First-principles data

vacant O site near the boundary between non-crystalline SiO2 and non-crystalline InGaZnO4 (0.1 Å into the amorphous SiO2 from interface 2) was studied in HSE06 (remark: one site in one model; a metastable level; a nearby site is lower; a lower state of another sort isn't counted; this method missed its lab check), where its thermodynamic charge-state transition energy (+2/+1) measured from the valence band top of amorphous InGaZnO4 equals 2.59 eV.
Within HISS, Sn on Ga's site with added H near the interface of amorphous Al2O3 on amorphous InGaZnO4 (2.5 Å into the amorphous InGaZnO4 from interface 2) (remark: one site in one model; a metastable level in HSE06; includes a wider rearrangement of the stack; the same calculation in HSE06 missed its lab check) is found to have a thermodynamic charge-state transition energy (+1/0) measured from the valence band top of amorphous InGaZnO4 of 2.34 eV.
Al on Ga's site near the interface of amorphous HfO2 on amorphous InGaZnO4 (2.9 Å into the amorphous InGaZnO4 from interface 1) was studied in TASK (remark: one site in one model; a metastable level in HSE06; the glass itself may hold the carrier; the same calculation in HSE06 missed its lab check), where its thermodynamic charge-state transition energy (+1/0) measured from the valence band top of amorphous InGaZnO4 equals 0.30 eV.